Simulation summary

cubic iridium in Fm$\bar{3}$m, no. 225, isolated 1.16 nm thick (100) slab, 6 atomic layers | DFT (r2SCAN) | geometry-optimised interlayer separation (layers 1 and 2 from the top) 1.818 angstrom | geometry-optimised interlayer separation (layers 2 and 3 from the top) 1.942 angstrom | geometry-optimised interlayer separation (layers 3 and 4 from the top) 1.930 angstrom
cubic cobalt disilicide in Fm$\bar{3}$m, no. 225, isolated 1.23 nm thick (111) slab, 12 atomic layers, both faces Si-terminated and cut 0.77 Å above the next Co layer, with 8.2 F atoms/nm² adsorbed in an ordered layer on the top face | DFT (r2SCAN) | geometry-optimised interlayer separation (layers 1 and 2 from the top) 0.764 angstrom | geometry-optimised interlayer separation (layers 2 and 3 from the top) 0.532 angstrom | geometry-optimised interlayer separation (layers 3 and 4 from the top) 1.695 angstrom
cubic ruthenium aluminide in Pm$\bar{3}$m, no. 221, isolated 1.04 nm thick (100) slab, 7 atomic layers, both faces Al-terminated, with 5.6 N atoms/nm² adsorbed in an ordered layer on the top face | DFT (r2SCAN) | geometry-optimised interlayer separation (layers 1 and 2 from the top) 1.269 angstrom | geometry-optimised interlayer separation (layers 2 and 3 from the top) 1.592 angstrom | geometry-optimised interlayer separation (layers 3 and 4 from the top) 1.431 angstrom
cubic tantalum in Im$\bar{3}$m, no. 229, isolated 1.82 nm thick (100) slab, 11 atomic layers | DFT (r2SCAN) | geometry-optimised interlayer separation (layers 1 and 2 from the top) 1.432 angstrom | geometry-optimised interlayer separation (layers 2 and 3 from the top) 1.649 angstrom | geometry-optimised interlayer separation (layers 3 and 4 from the top) 1.699 angstrom
Al3Sc in Pm-3m, free-standing 0.71 nm thick (111) film, 3 atomic layers, with 3.5 Cl atoms/nm² adsorbed in an ordered layer on the top face | DFT (r2SCAN) | geometry-optimised interlayer separation (layers 1 and 2 from the top) 2.380 angstrom | geometry-optimised interlayer separation (layers 2 and 3 from the top) 2.426 angstrom
Ru in P63/mmc, free-standing 2.99 nm thick (0001) film, 14 atomic layers, with 7.9 N atoms/nm² adsorbed in an ordered layer on the top face | DFT (r2SCAN) | geometry-optimised interlayer separation (layers 1 and 2 from the top) 2.130 angstrom | geometry-optimised interlayer separation (layers 2 and 3 from the top) 2.160 angstrom | geometry-optimised interlayer separation (layers 3 and 4 from the top) 2.128 angstrom
NiAl in Pm-3m, free-standing 0.4 nm thick (110) film, 2 atomic layers | DFT (r2SCAN) | geometry-optimised interlayer separation (layers 1 and 2 from the top) 1.990 angstrom
cubic rhodium in Fm$\bar{3}$m, no. 225, isolated 1.21 nm thick (110) slab, 9 atomic layers, with 9.8 O atoms/nm² adsorbed in an ordered layer on the top face | DFT (r2SCAN) (remark: magnetic here, unlike the bulk, perhaps spuriously) | geometry-optimised interlayer separation (layers 1 and 2 from the top) 1.353 angstrom | geometry-optimised interlayer separation (layers 2 and 3 from the top) 1.304 angstrom | geometry-optimised interlayer separation (layers 3 and 4 from the top) 1.383 angstrom
cubic rhodium aluminide in Pm$\bar{3}$m, no. 221, isolated 0.63 nm thick (110) slab, 3 atomic layers, with 8 Cl atoms/nm² adsorbed in an ordered layer on the top face | DFT (r2SCAN) | geometry-optimised interlayer separation (layers 1 and 2 from the top) 2.115 angstrom | geometry-optimised interlayer separation (layers 2 and 3 from the top) 2.069 angstrom